DFT results

* GeSSe, two-dimensional structure, uniaxial ΔL/L_0 = -1.2% along the in-plane direction orthogonal to a shortest lattice vector: HSE (remark: doubtful) EA 5.52 eV